| Crystal | Space group | Functional | Result | lab value |
|---|---|---|---|---|
| Fe<sub>2</sub>Cu<sub>13</sub>Ge<sub>2</sub>S<sub>16</sub> | P-43m | r2SCAN | magnetisation 0.10 T; spin polarisation at Fermi level 59 % | - |
| BaZnCrF7 | P21/c | r²SCAN+U | magnetisation 0.27 T | - |
| CrFe2Pt | I4/mmm | r2SCAN | magnetisation 0.54 T; spin polarisation at Fermi level -42 % | - |
| TiFeCo2Ir2Al2 | P-4m2 | r2SCAN | magnetisation 0.67 T; spin polarisation at Fermi level 100 % | - |
| Ba2CaAlGe2 | Ibam | r2SCAN | magnetisation 0.054 T; spin polarisation at Fermi level 69 % | - |
| PuCs<sub>4</sub>Br<sub>6</sub> | Cmce | r²SCAN+U | magnetisation 0.14 T | - |
| Ba3CaAg2 | C2/m | r2SCAN | magnetisation 0.028 T; spin polarisation at Fermi level -8 % | - |
| FeBi<sub>12</sub>O<sub>20</sub> | I222 | r²SCAN+U | magnetisation 0.088 T | - |
| KLiNp2Cl8 | P-1 | r²SCAN+U | magnetisation 0.26 T | - |
| MnCrAs | F-43m | r2SCAN | magnetisation 0.019 T; spin polarisation at Fermi level 77 % | - |
| AgV6O15 | Cm | r²SCAN+U | magnetisation 0.045 T; spin polarisation at Fermi level 100 % | - |
| CrNa<sub>2</sub>Cl<sub>6</sub> | P2<sub>1</sub>/c | r²SCAN+U | magnetisation 0.11 T | - |
| AuNi<sub>4</sub>Mn | F-43m | r2SCAN | magnetisation 0.99 T; spin polarisation at Fermi level -63 % | - |
| CeGeOSe2 | P21/m | r2SCAN | magnetisation 0.048 T; spin polarisation at Fermi level 74 % | - |
| SnLa<sub>6</sub>Ge<sub>2</sub> | Immm | r2SCAN | magnetisation 0.097 T; spin polarisation at Fermi level 22 % | - |
| InFe<sub>6</sub>Y<sub>12</sub> | Im-3 | r2SCAN | magnetisation 0.22 T; spin polarisation at Fermi level -12 % | - |
| TiCrSi | P-62m | r2SCAN | magnetisation 0.36 T; spin polarisation at Fermi level -60 % | - |
| Co<sub>2</sub>La<sub>6</sub>C | C2/m | r²SCAN+rVV10 | magnetisation 0.021 T; spin polarisation at Fermi level 6 % | - |
| Sr3InTi2O9 | P-3m1 | r2SCAN | magnetisation 0.060 T; spin polarisation at Fermi level -83 % | - |
| Y2UAs3 | I4/mmm | r2SCAN | magnetisation 0.21 T; spin polarisation at Fermi level 48 % | - |
| NiCo | P-6m2 | r2SCAN | magnetisation 1.41 T; spin polarisation at Fermi level -71 % | Co0.5Ni0.5 (alloy, Fm-3m): saturation moment per atom = 1.14 μB |
| Mn<sub>4</sub>ZnSe<sub>8</sub> | F-43m | r2SCAN | magnetisation 0.57 T; spin polarisation at Fermi level 100 % | - |
| Mn<sub>2</sub>NiTe<sub>4</sub> | C2/m | r2SCAN | magnetisation 0.44 T; spin polarisation at Fermi level 59 % | - |
| MnBe<sub>2</sub>F<sub>6</sub> | C2/c | r²SCAN+U | magnetisation 0.55 T | - |